{"compound": "SnF4(001) surface", "system": "reaction Sn* + 4 F* + 2 NMe3(g) → Sn vacancy + SnF4(NMe3)2(g) at a top Sn atom (originally bonded to 6 F), 1.65 nm² supercell", "method": "rev-vdW-DF2//r2SCAN+rVV10", "remark": "not checked against measurements", "overall reaction energy per atom removed [eV]": 0.64}
{"compound": "α-AlF3(11-20)", "system": "reaction Al* + 3 F* + 2 PMe3(g) → Al vacancy + AlF3(PMe3)2(g) at a top Al atom (originally bonded to 5 F), 1.39 nm² cell", "method": "rev-vdW-DF2//r2SCAN+rVV10", "remark": "not checked against measurements", "overall reaction energy per atom removed [eV]": 1.46}
{"compound": "bulk PdCl2", "space_group": "Pnnm", "system": "etch reaction PdCl2(s) + N2H4(g) → PdCl2(N2H4)(g)", "method": "HSE06-D3(BJ)//r2SCAN+rVV10", "remark": "only r2SCAN+rVV10 has a lab check's verdict", "overall reaction energy per atom removed [eV]": 1.04}
{"compound": "bulk CdF2", "space_group": "Fm-3m", "system": "etch reaction CdF2(s) + 2 HNMe2(g) → Cd(NMe2)2(g) + 2 HF(g)", "method": "r2SCAN+rVV10", "overall reaction energy per atom removed [eV]": 4.64}